Simulation summary

Formula & Symmetry & System & Method & Remark & Calculated band gap [eV] & lab value \\
\hline
CuF3 & P6322 & -3% biaxial strain in the (10-10) plane, other dimensions held & hybrid DFT (HSE06) & - & 0.43 & - \\
Cu$_5$Pt$_3$ & R$\bar{3}$m & - & hybrid DFT (HSE06) & - & 0.00 & - \\
ZnCuZr$_2$ & P4/mmm & - & TPSS & - & 0.00 & - \\
PtSnS$_2$Se$_2$ & P2/m & - & HSE12s & - & 1.34 & - \\
Hf3ZrSe8 & P-3m1 & at 2 GPa & rVV10 & doubtful: the gap is so narrow that the bands may be crossed or inverted & 0.09 & - \\
SnZr$_8$Ge$_3$ & I4mm & - & DFT-LDA & - & 0.00 & - \\
AlGaBaSe$_4$ & P4/nbm & (001) in-plane biaxial strain of +0.75% & r²SCAN+D3(BJ)-ATM+SOC & - & 2.29 & - \\
Si$_5$C & P3m1 & (0001) in-plane biaxial strain of +0.8% & DFT-LDA & - & 0.00 & - \\
gallium(III) phosphide & P4$_2$/mnm & - & DD-r²SCANH+SOC & - & 1.96 & GaP (sphalerite): band gap 2.3 eV \\
Nb$_2$S & P4/nmm & ε = +3% along [110], all other strain components zero & HSE06+D3(BJ) & - & 0.00 & - \\
LaRbKAsSe$_4$ & P2/m & - & hybrid DFT (HSE06) & - & 1.77 & - \\
1T-SiTe2 & P-3m1 & on the lattice of AsTe2 & DFT-LDA & - & 0.00 & - \\
BaZnPt2O6 & Amm2 & - & hybrid DFT (HSE06) & - & 2.37 & - \\
AlNb$_8$ & Fmmm & - & mBEEF & - & 0.00 & - \\
barium disilicide & P6$_3$mc & - & r²SCAN+D3(BJ) & - & 0.00 & BaSi2 (Pnma): band gap 1.3 eV \\
TiGeO4 & Cmmm & - & DSH & - & 3.74 & - \\
GaV$_6$Sb & Pm$\bar{3}$ & - & hybrid DFT (HSE06) & - & 0.00 & - \\
In$_5$B$_2$Sb$_3$As$_4$ & R3m & - & DFT (PBEsol) & - & 0.00 & - \\
AlNaSbH & P6$_3$mc & - & GW (G₀W₀@HSE06) & - & 2.75 & - \\
Al$_4$NAs$_2$Sb & I$\bar{4}$2m & 0.5 GPa & hybrid DFT (HSE06) & - & 1.36 & - \\
MgSe & R3m & -1.6% uniaxial strain along [1-100] & HSE12 & - & 3.97 & unstrained MgSe (zinc blende, F-43m): band gap 4.05 eV (300 K) \\
TiNi3Li2 & P4/mmm & - & hybrid DFT (HSE06) & - & 0.00 & - \\
Al2PtPd & P4/mmm & - & optB88-vdW & - & 0.00 & - \\
double perovskite MgBa$_2$TeO$_6$ & - & - & hybrid DFT (HSE06) & - & 4.07 & - \\
Bi$_2$Au$_3$La$_3$SbH$_3$ & R3 & - & r²SCAN+D3(BJ)-ATM+SOC & - & 0.21 & - \\
Ir$_2$Zr$_2$La & I4/mmm & 3 GPa & DFT-LDA & - & 0.00 & - \\
V$_8$Mo$_3$Nb & P$\bar{4}$m2 & - & DFT (r2SCAN) & - & 0.00 & - \\
AgTlS & P$\bar{6}$m2 & - & DFT (PBEsol) & - & 0.00 & - \\
InSb$_3$STe$_5$ & Pm & with the lattice vectors of BiSb$_3$STe$_5$ & DFT-LDA & doubtful: the gap is so narrow that the bands may be crossed or inverted & 0.06 & - \\
AlZnSc$_2$ & P4/mmm & (110) in-plane biaxial strain of +1% & r²SCAN+D3(BJ) & - & 0.00 & - \\
silver orthophosphate & P$\bar{3}$m1 & +0.5% axial strain in the [11$\bar{2}$0] direction & DFT (r2SCAN) & - & 0.44 & - \\
InHf$_3$N & Pmmm & - & hybrid DFT (HSE06) & - & 0.00 & - \\